DFT results

* rock-salt MgO with 2 Be for Mg in 16 formula units, one quasi-random cell, (001) film clamped to the lattice of VN, space group P1, pseudocubic axes a ≤ b, single domain at 0 K and fixed strain: DFT-LDA (remark: the same calculation in r2SCAN+rVV10 missed its lab check; r2SCAN+rVV10 misses the rise in permittivity seen in real (Be,Mg)O films) mean static relative permittivity 10.4, out-of-plane static dielectric constant 11.7, static dielectric constant along a 8.84, static dielectric constant along b 10.7, static ε_r along c 11.7
* a regular Ga-O bond near the interface of amorphous Al2O3 on amorphous InGaZn4O7, 0.3 Å into the amorphous InGaZn4O7 from interface 1, total charge 0, reaction: Ga-O + H2 → Ga-H + H-O: HSE06 + transition-state theory with a kT/h prefactor (remark: one path at one site in one model; an end point may not be fully relaxed; not checked against measurements) log10 of the forward rate constant (s⁻¹) from the ZPE-corrected barrier at 125 °C 1.1, log10 of the forward rate constant (s⁻¹) from the ZPE-corrected barrier at 400 °C 6.2
* B19 MoRh, monocrystalline with (010) top facet, current flow along [100], zero surface specularity: PBEsol + a Boltzmann size-effect model (remark: not checked against measurements; its bulk resistivity comes from a calculation that missed its lab check; the lattice has imaginary phonons at 295 K in one or more functionals) square-wire resistivity at 295 K and 5 nm linewidth 21.3 μΩ-cm, square-wire resistivity at 295 K and 10 nm linewidth 16.5 μΩ-cm, square-wire resistivity at 295 K and 20 nm linewidth 13.9 μΩ-cm
* Ru2Al3 intermetallic (space group I4/mmm, tetragonal), silicon atom occupying an aluminum lattice site, Al 4e site: RPBE + defect scattering theory (remark: not checked against measurements) orientationally averaged specific residual resistivity (dilute limit) 5.01 μΩ cm per at.%
* OH-terminated amorphous Al2O3 (7.2 OH nm⁻²), reaction [C2H3O2]* + WCl5 → Cl* + [C2H3O2]WCl4* at a full inhibitor layer of acetic acid (bound by AcOH + OH* → C2H3O2* + H2O; 5.4 per nm²), less one molecule per cell,, A = 1.11 nm² per cell: rev-vdW-DF2//r2SCAN+rVV10 (remark: not checked against measurements; from a constrained structure, not a true saddle; one patch of a glass that a learned potential made; the reference layer relaxed to a lower form; the slab has a lower form) ΔE‡ relative to the separated reactants 0.37 eV, reaction barrier from the adsorbed state 1.79 eV
* bixbyite In2O3 (space group Ia-3, cubic), iridium atom occupying an indium lattice site, Wyckoff 8a site, 6-fold coordinated by O, mean neighbour distance 2.18 Å: HSE06 hybrid DFT minimum Ir–O interatomic distance in charge state +3 1.93 angstrom, displacement of Ir from the lattice site in charge state +3 0.00 angstrom, minimum Ir–O interatomic distance in charge state +2 1.92 angstrom, displacement of Ir from the lattice site in charge state +2 0.00 angstrom, minimum Ir–O interatomic distance in charge state +1 2.00 angstrom, displacement of Ir from the lattice site in charge state +1 0.00 angstrom
* H_i in a-In-Ga-O (In:Ga = 1:1), 180-atom supercell, sample 4: HSE06 + transition-state theory with r2SCAN prefactors (remark: a learned potential made the glass; the activation energy is too high, to judge by measurements) diffusion activation energy of the defect (charge state +1, 100–400 °C) 1.29 eV, lg(D_0 / cm² s⁻¹), charge state +1, Arrhenius fit over 100–400 °C -1.1
* (0001) surface of β-Si3N4 bearing 6.0 OH and 6.0 NH per nm², recoil ejection of Si(OH) from the surface, center-of-mass impulse on Si(OH) along the outward normal, with its Si atom 1.31 Å below the highest atom and 3 Si-N bonds to the substrate, cell area 1.50 nm², T = 0 K: r2SCAN meta-GGA mean length of its Si-N bonds to the surface (before the kick) 1.73 Å, Si-O bond length within the group (before the kick) 1.63 Å, O-H bond length within the group (before the kick) 0.97 Å, sum of Bader charges over the group's atoms prior to recoil 2.29 e, Bader charge on the kicked Si atom before the kick 3.11 e, pre-recoil average Bader net charge of the nitrogen atoms bonded to it -2.20 e